Calculated properties

At the rVV10 level, triclinic C$_4$H$_{20}$B$_4$Cl$_2$P$_2$O$_6$ [P-1, No. 2] (remark: doubtful) shows an electron effective mass of 8.40 m_e.
According to PBEsol, CaCdPH [P63mc] (+2% biaxial strain in the (0001) plane, other dimensions held) has an electron effective mass of 0.46 m_e.